Simulation summary

crystal & system & method & remark & result \\
\hline
O atom adsorbed on Ir(211) at an O precoverage of 7.7 nm⁻² & 1.82 nm² cell & r2SCAN+rVV10//rev-vdW-DF2 & the same calculation in rev-vdW-DF2 missed its lab check on clean surfaces & ΔEf [H2O(g)/H2(g) reference] 1.08 eV \\
molybdenum adatom on the silicon-terminated Mo5Si3(110) surface & - & r2SCAN+rVV10//rev-vdW-DF2 & the same calculation in rev-vdW-DF2 missed its lab check & ΔE_form vs. Mo(s) 1.60 eV \\
Ti(CH3) adsorbed on Si-terminated C54-TiSi2(111) & - & optB88-vdW//rev-vdW-DF2 & the same calculation in rev-vdW-DF2 missed its lab check & energy of formation from Ti(s), CH4(g) and H2(g) -0.12 eV \\
CCCC adsorbed on the Ru (0001) facet & - & RPBE//rev-vdW-DF2 & the same calculation in rev-vdW-DF2 missed its lab check & ΔEf [CH4(g)/H2(g) reference] 7.39 eV \\
SiHOC(CH3)(CHC(CH3)(O))/NiSi(111) (Ni/Si termination) & - & optB88-vdW//rev-vdW-DF2 & the same calculation in rev-vdW-DF2 missed its lab check & formation energy ΔEf with respect to gaseous CH4, H2O, SiH4 and H2 2.54 eV \\
RuO3(OH) adsorbed on Al-terminated RuAl(100) & - & optB88-vdW//rev-vdW-DF2 & the same calculation in rev-vdW-DF2 missed its lab check & energy of formation from Ru(s), H2O(g) and H2(g) -2.50 eV \\
F_O in amorphous In-Ga-Zn-O (In:Ga:Zn = 3:1:1) & at an O site originally bonded to In at 2.03 Å, In at 2.06 Å, In at 2.09 Å, Fermi level at the conduction band minimum, against ½F2 and ½O2 & r2SCAN & a learned potential made the glass; not checked against measurements; one site in one model & formation energy in charge state +1 -1.78 eV \\
SiBrI2 surface species on an MoSi2(112) slab (tetragonal, Si-terminated) & - & RPBE//rev-vdW-DF2 & the same calculation in rev-vdW-DF2 missed its lab check & formation energy ΔEf with respect to gaseous HBr, SiH4, HI and H2 -2.46 eV \\
N-doped amorphous In-Zn-O (one N_O, In:Zn = 1:1) & at an O site originally bonded to Zn at 1.97 Å, In at 2.17 Å, In at 2.17 Å, In at 2.22 Å, Fermi level at the conduction band minimum, against ½N2 and ½O2 & HISS & a learned potential made the glass; not checked against measurements, and a related check on crystals missed; a single hole may be bound too weakly; one site in one model & formation energy in charge state 0 5.26 eV \\
interstitial Cl in amorphous InGaZnO4 of low density (4.75 g/cm³) & at a site where it rests at charge -1 as a chloride ion, with Cl bonded to Zn at 2.39 Å, In at 2.54 Å, Fermi level at the conduction band minimum, against ½Cl2 & DD-PBE0 & a learned potential made the glass; not checked against measurements; one site in one model; includes a lasting rearrangement of the glass & formation energy in charge state -1 -3.19 eV \\
adsorbed CHCHCHCHCH on Si-terminated NiSi2(111) & - & rev-vdW-DF2 & this method missed its lab check & ΔEf [CH4(g)/H2(g) reference] 5.63 eV \\
adsorbed CH3NH on Si-terminated TaSi2(10-12) & - & rev-vdW-DF2 & this method missed its lab check & formation energy referenced to gas-phase CH4, NH3 and H2 -0.39 eV \\
Si2 adsorbate on PtSi(011) with Si termination, indexed with axes b < a < c & - & optB88-vdW//rev-vdW-DF2 & the same calculation in rev-vdW-DF2 missed its lab check & ΔEf [SiH4(g)/H2(g) reference] 0.01 eV \\
oxygen interstitial defect in amorphous In-Ga-Zn oxide of metal composition In:Ga:Zn = 4:2:3 & at a site where it rests at charge 0 as a peroxide ion, with O bonded to Ga at 1.92 Å, Zn at 2.08 Å, and O bonded to Zn at 1.94 Å, Zn at 1.99 Å, Fermi level at the conduction band minimum, against ½O2 & HSE06 & a learned potential made the glass; not checked against measurements, and a related check on crystals missed; one site in one model & formation energy in charge state 0 1.09 eV; formation energy in charge state -2 -0.52 eV \\
MoO(CH3)Cl2 adsorbed on the Mo (110) facet & - & r2SCAN+rVV10//rev-vdW-DF2 & the same calculation in rev-vdW-DF2 missed its lab check; a bond is so stretched that an adsorbate may be little more than its pieces; some starts fell apart, so it may be short-lived & ΔE_form, energy zero set by solid Mo and CH4, HCl, H2O and H2 gases -4.12 eV \\
oxygen interstitial defect in amorphous In-Ga-Zn oxide of metal composition In:Ga:Zn = 3:2:1 & at a site where it rests at charge 0 as a peroxide ion, with O bonded to Ga at 1.89 Å, Ga at 2.06 Å, and O bonded to Ga at 2.08 Å, In at 2.15 Å, In at 2.34 Å, Fermi level at the conduction band minimum, against ½O2 & HSE06 & a learned potential made the glass; not checked against measurements, and a related check on crystals missed; a single hole may be bound too weakly; one site in one model & formation energy in charge state -1 0.51 eV \\